{"compound": "a-SiO2 (4.1 OH/nm²)", "system": "band of the C-C stretch of CH bonded to two C and Hf (the lower in wavenumber of 2 such; one mode per cell) at the reacting site after the step O-H* + O-Hf(C5H5)(NMe2)2* → (O)2Hf(C5H5)(NMe2)* + HNMe2 (earlier: HfCp(NMe2)3 binds at O-H and loses NMe2 as HNMe2), 1.5 nm² cell", "method": "GGA-PBEsol", "remark": "not checked against measurements; one small patch, and a learned potential made the glass; the product may have lower forms; rough, from few k-points", "per-cell infrared absorption intensity summed over x and y in the surface plane [km/mol]": 1.5}
{"compound": "isolated zirconium adatom at a B step on Zr(0001)", "method": "r2SCAN+rVV10", "remark": "this method missed its lab check on metal adatoms; the slab's magnetism may be an artefact", "adatom binding energy at the foot of the step, relative to the free atom (negative if bound) [eV]": -5.744}